formula	space group	case	method	result
Pt5Ni3	P4/mmm	Zn at the Ni position (Zn_Ni) (site 1 of 2), with 16.7% zinc	DFT-LDA	average DOS within approximately ±0.4 eV of the Fermi level 1.409 states/eV per atom; spin polarization near the Fermi level -16.49 %; maximum spin magnetic moment on a single atom 0.561 Bohr magnetons
ScHf3Zn8	P3m1	neutral vacancy on the Zn sublattice (V_Zn) (site 4 of 4), periodic cell with 36 atoms	HSE	average DOS within approximately ±0.4 eV of the Fermi level 0.665 states/eV per atom